Calculated properties

Within PBE0-D3(BJ)/SMD//B3LYP-D4, the reaction Si(SiH3)2F-SiH3 + HF (Si-Si cleavage, aqueous, Si cluster model) (3 further explicit waters, etchant at 1 mol/L, associative path) (remark: this method missed its lab check; the vibrations don't confirm a saddle) is found to have a free energy of activation ΔG_act (25 °C, max. rise from reactants or any prior minimum) of 95.5 kJ mol⁻¹ and a base-10 logarithm of the per-bond Eyring rate in s⁻¹ at 25 °C and an etchant concentration of 1 mol L⁻¹ of -3.9. the gas-phase reaction CH2C(OH)CHCO → CH2C(O)CHCO + H was studied in RPBE//PBE0-D3(BJ) (remark: not checked against measurements), where its reaction enthalpy at 298 K equals 303.9 kJ mol⁻¹.